| Compound | System | Method | Remark | Result |
|---|---|---|---|---|
| a-In–Ga–Zn–O with cation ratio In:Ga:Zn = 3:2:1 | O atom (bonded to 3 In and 1 Zn; 3.55 Å from the defect) at interstitial H (charge -1; as a hydroxyl; nearest metals Ga at 2.4 Å, Zn at 2.6 Å, In at 2.7 Å, Ga at 2.8 Å and In at 2.9 Å) | HSE06 on r2SCAN geometries | such values missed their lab check; a learned potential made the glass; it may ionize in a larger cell; metals trap two of the electrons, and in HSE06 such forms are almost never as stable as charge +1 | ¹⁷O quadrupole coupling C_Q (eQV_zz/h) 3.15 MHz |
| InGaZnO4 with an amorphous structure | O atom (bonded to 1 In, 1 Ga and 2 Zn; 2.79 Å from the defect) at an O vacancy holding one H (charge +1; as H on metal; the missing O was bonded to 1 In and 2 Ga; nearest metals Ga at 1.9 Å, Ga at 2.1 Å, In at 2.3 Å, Zn at 2.8 Å and Zn at 3.1 Å) | r²SCAN | such values missed their lab check; a learned potential made the glass; includes a lasting rearrangement of the glass | ¹⁷O quadrupole coupling C_Q (eQV_zz/h) -2.07 MHz; EFG asymmetry parameter η 0.40 |
| a-In–Ga–Zn–O with cation ratio In:Ga:Zn = 1:1:2 | O atom (bonded to 3 In; 3.09 Å from the defect) at an O vacancy holding one H (charge +1; as H on metal; the missing O was bonded to 1 In, 1 Ga and 2 Zn; nearest metals Zn at 1.9 Å, Zn at 1.9 Å, In at 2.3 Å, Ga at 2.9 Å and Ga at 3.6 Å) | LAK on r2SCAN geometries | such values missed their lab check; a learned potential made the glass | ¹⁷O quadrupole coupling C_Q (eQV_zz/h) 2.63 MHz |
| a-In–Ga–Zn–O with cation ratio In:Ga:Zn = 1:3:2 | O atom (bonded to 1 Ga and 2 Zn; 1.62 Å from the defect) at interstitial H (charge +1; as a hydroxyl; nearest metals Ga at 2.5 Å, Zn at 2.6 Å, Zn at 2.6 Å, Zn at 2.7 Å and Zn at 2.7 Å) | HSE06 on r2SCAN geometries | such values missed their lab check; a learned potential made the glass | ¹⁷O quadrupole coupling C_Q (eQV_zz/h) 3.29 MHz |
| amorphous In-Ga-Zn oxide (In:Ga:Zn = 2:1:1) | O atom (bonded to 2 In and 1 Ga; 1.89 Å from the defect) at an O vacancy (charge +2; the missing O was bonded to 1 In, 1 Ga and 2 Zn; nearest metals Zn at 1.9 Å, Ga at 2.0 Å, In at 2.0 Å, Zn at 2.7 Å and Zn at 3.7 Å) | r²SCAN | such values missed their lab check; a learned potential made the glass; includes a lasting rearrangement of the glass | ¹⁷O quadrupole coupling C_Q (eQV_zz/h) 5.92 MHz; EFG asymmetry parameter η 0.05 |
| amorphous In-Ga-Zn oxide (In:Ga:Zn = 3:1:2) | O atom (bonded to 2 In and 1 Zn at 1.94 to 2.13 Å), defect-free, quenched sample 7 | r²SCAN | such values missed their lab check; a learned potential made the glass | ¹⁷O quadrupole coupling C_Q (eQV_zz/h) -2.25 MHz; EFG asymmetry parameter η 0.46 |
| gallium zinc oxide (amorphous, 5 Ga per 1 Zn) | O atom (bonded to 3 Ga; 3.77 Å from the defect) at interstitial H (charge -1; as H on metal; nearest metals Ga at 1.7 Å, Ga at 2.0 Å, Ga at 2.2 Å, Ga at 2.7 Å and Ga at 2.9 Å) | r²SCAN | such values missed their lab check; a learned potential made the glass; usually not the lowest form at this charge | ¹⁷O quadrupole coupling C_Q (eQV_zz/h) 5.28 MHz; EFG asymmetry parameter η 0.30 |
| amorphous In-Ga-Zn oxide (In:Ga:Zn = 2:1:3) | O atom (bonded to 1 Ga and 3 Zn; to 1 In, 1 Ga and 2 Zn without the defect; 1.94 Å from the defect) at an O vacancy holding two H (charge +2; as one H on metal and a hydroxyl; the missing O was bonded to 1 In and 3 Zn; nearest metals Zn at 1.7 Å, Zn at 2.2 Å, Zn at 2.2 Å, In at 2.5 Å and Zn at 3.0 Å) | HSE06 on r2SCAN geometries | such values missed their lab check; a learned potential made the glass | ¹⁷O quadrupole coupling C_Q (eQV_zz/h) 2.18 MHz |
| indium gallium oxide (amorphous, 1 In per 2 Ga) | O atom (bonded to 2 In and 2 Ga; 3.68 Å from the defect) at an O vacancy (charge +2; the missing O was bonded to 2 In and 1 Ga; nearest metals Ga at 2.1 Å, In at 2.4 Å, In at 2.7 Å, Ga at 3.0 Å and Ga at 3.4 Å) | r²SCAN | such values missed their lab check; a learned potential made the glass | ¹⁷O quadrupole coupling C_Q (eQV_zz/h) 2.56 MHz; EFG asymmetry parameter η 0.17 |
| amorphous In-Ga oxide (In:Ga = 3:1) | O atom (bonded to 4 In; to 3 In without the defect; 3.94 Å from the defect) at an O vacancy holding one H (charge +1; as H on metal; the missing O was bonded to 4 In; nearest metals In at 2.1 Å, In at 2.2 Å, In at 2.3 Å, In at 3.0 Å and Ga at 3.3 Å) | LAK on r2SCAN geometries | such values missed their lab check; a learned potential made the glass | ¹⁷O quadrupole coupling C_Q (eQV_zz/h) 3.03 MHz |
| gallium zinc oxide (amorphous, 1 Ga per 1 Zn) | O atom (bonded to 1 Ga and 2 Zn at 1.83 to 1.97 Å), defect-free, quenched sample 2 | r2SCAN with semicore states | such values missed their lab check; a learned potential made the glass | ¹⁷O quadrupole coupling C_Q (eQV_zz/h) 4.43 MHz |
| amorphous Ga-Zn oxide (Ga:Zn = 1:5) | O atom (bonded to 1 Ga and 2 Zn; 3.99 Å from the defect) at an O vacancy holding one H (charge -1; as H on metal; the missing O was bonded to 1 Ga and 2 Zn; nearest metals Zn at 1.8 Å, Zn at 2.1 Å, Zn at 2.7 Å, Zn at 2.7 Å and Ga at 2.9 Å) | r²SCAN | such values missed their lab check; a learned potential made the glass; metals trap two of the electrons, and in HSE06 such forms are almost never as stable as charge +1 | ¹⁷O quadrupole coupling C_Q (eQV_zz/h) 4.59 MHz; EFG asymmetry parameter η 0.36 |
| amorphous In-Ga-Zn oxide (In:Ga:Zn = 4:2:3) | O atom (bonded to 4 In at 2.15 to 2.36 Å), defect-free, quenched sample 5 | r²SCAN | such values missed their lab check; a learned potential made the glass | ¹⁷O quadrupole coupling C_Q (eQV_zz/h) 2.66 MHz; EFG asymmetry parameter η 0.37 |
| indium gallium oxide (amorphous, 1 In per 1 Ga) | O atom (bonded to 2 Ga; 2.83 Å from the defect) at interstitial H (charge -1; as a hydroxyl; nearest metals Ga at 2.3 Å, In at 2.5 Å, In at 2.8 Å, In at 3.1 Å and In at 3.4 Å) | r²SCAN | such values missed their lab check; a learned potential made the glass; metals trap two of the electrons, and in HSE06 such forms are almost never as stable as charge +1; includes a lasting rearrangement of the glass; the sign means little, as η is near 1 | ¹⁷O quadrupole coupling C_Q (eQV_zz/h) 5.23 MHz; EFG asymmetry parameter η 0.97 |
| amorphous Ga2O3 | O atom (bonded to 4 Ga at 1.85 to 2.15 Å), defect-free, quenched sample 2 | LAK on r2SCAN geometries | such values missed their lab check; a learned potential made the glass | ¹⁷O quadrupole coupling C_Q (eQV_zz/h) -1.71 MHz |
| a-In–Ga–Zn–O with cation ratio In:Ga:Zn = 10:1:1 | O atom (bonded to 4 In; to 3 In without the defect; 2.77 Å from the defect) at interstitial H (charge -1; as a hydroxyl; nearest metals In at 2.4 Å, In at 2.5 Å, In at 2.5 Å, In at 2.6 Å and In at 3.1 Å) | HSE06 on r2SCAN geometries | such values missed their lab check; a learned potential made the glass; it may ionize in a larger cell; metals trap two of the electrons, and in HSE06 such forms are almost never as stable as charge +1; includes a lasting rearrangement of the glass | ¹⁷O quadrupole coupling C_Q (eQV_zz/h) -2.29 MHz |